DFT results

[DFT-r2SCAN] Ba2MgPd4Sb3 (space group P-4m2): optical reflectivity R at 450 nm = 34 %, optical reflectivity R at 550 nm = 47 %, optical reflectivity R at 633 nm = 53 %, optical reflectivity R at 650 nm = 54 %
[r²SCAN+U+rVV10] ZnMnCl6 (space group P-31m): volume = 23.6 Å³/atom
[r²SCAN+U] Fe2F5·2H2O (space group C2/c): magnetic moment = 0.00 μB per atom [experiment: Fe2F5(H2O)2 (Imma): saturation moment per atom = 0.0923 μB (spontaneous moment, low temperature, magnetization)]
[DFT-r2SCAN] Sr2Ca(BO3)2 (space group R-3m): r²SCAN bandgap excluding SOC = 4.18 eV
[DFT-r2SCAN] BaCo2Al9 (space group P6/mmm): worst-axis resistivity scaling figure of merit ρ_0 × λ = 46.5 ×10⁻¹⁶ Ω m²
[DFT-r2SCAN] La5In2Ge (space group Pbam): DOS at the Fermi level = 0.80 per eV per atom
[r²SCAN shifted to the HSE06 gap + SOC] Fr2KYAt6 (space group Fm-3m): long-wavelength index of refraction = 2.02, high-frequency dielectric constant = 4.09, optical constant n at 589 nm = 2.17, V-number = 7.6, direct absorption onset at α = 1 μm⁻¹ = 2.90 eV, calculated energy difference ΔE (absorption onset minus band gap) = 0.00 eV
[DFT-r2SCAN] Pt2CuB (space group Cmcm): modulus of rigidity (G) = 62.6 GPa, modulus of elasticity = 172 GPa, negative ratio of transverse to axial strain = 0.38, crystal density = 15.5 g/cc, bulk modulus B = 230 GPa, A^U = 3.7